tetragonal Co5Au2Al6 (I4/mmm, tetragonal) by r2SCAN => calculated bandgap energy 0.00 eV
Be32NiTe32 (R3m) by HSE06 => calculated bandgap energy 2.09 eV
orthorhombic Ca2BeP2 (Ibam, orthorhombic) by HSE06 => calculated bandgap energy 1.50 eV
orthorhombic BaNi2P4 (Cccm, orthorhombic) by r2SCAN => calculated bandgap energy 0.00 eV
KB9As2P8 (C222) by HSE06 => calculated bandgap energy 1.21 eV
tetragonal TeO2 (P42/mbc, tetragonal) by HSE06 => calculated bandgap energy 4.78 eV [experiment: TeO2 (P41212): optical gap = 3.5 eV]
CoGa5O9 (C2/m) by HSE06 => calculated bandgap energy 4.12 eV
trigonal KInB2N2 (P31m, trigonal) by r2SCAN => calculated bandgap energy 0.00 eV
Y16AgGa15O48 (P-1) by r²SCANh => calculated bandgap energy 1.90 eV
orthorhombic CaFe4(AsO4)2(SO4)4 (Fddd, orthorhombic) by HSE06 => calculated bandgap energy 3.19 eV
monoclinic KSc21Te32 (P2/m, monoclinic) by HSE06 => calculated bandgap energy 0.93 eV
triclinic Ge4Te3Se4 (P-1, triclinic) by HSE06 => calculated bandgap energy 0.61 eV